| Crystal | Space group | Case | Theory | Remark | Result |
|---|---|---|---|---|---|
| monoclinic Pb<sub>2</sub>MnS<sub>3</sub> (lead manganese sulfide) | #12 | biaxially strained by +1.6% in the (100) plane | DFT (PBEsol) | - | largest atomic spin magnetic moment 4.163 μ_B; strain energy E<sub>s</sub> 3.122 meV atom⁻¹; avg. in-plane stress (+ = tension) 1.405 GPa |
| rhombohedral Zn<sub>3</sub>InCrO<sub>6</sub> (zinc indium chromium oxide) | #160 | - | r2SCAN meta-GGA | - | largest atomic spin magnetic moment 2.920 μ_B |
| orthorhombic SrCrBO<sub>4</sub> | #37 | - | PBE+U | - | largest atomic spin magnetic moment 2.980 μ_B |
| rhombohedral YZn<sub>3</sub>CoO<sub>6</sub> (yttrium zinc cobalt oxide) | #160 | - | r2SCAN meta-GGA | - | largest atomic spin magnetic moment 1.880 μ_B |
| tetragonal Sr<sub>2</sub>TiMnO<sub>6</sub> (strontium titanium manganese oxide) | #123 | - | DFT (PBE) | not the ground state | largest atomic spin magnetic moment 2.575 μ_B |
| LaO₆RuSr₂ | R-3, rhombohedral | - | r2SCAN meta-GGA | - | largest atomic spin magnetic moment 2.117 μ_B |
| BaGdCl5 | C2/c | - | PBE+U | - | largest atomic spin magnetic moment 6.850 μ_B |
| orthorhombic Ca<sub>4</sub>Ni<sub>6</sub>O<sub>13</sub> (calcium nickel oxide) | #42 | - | r2SCAN meta-GGA | - | largest atomic spin magnetic moment 1.860 μ_B |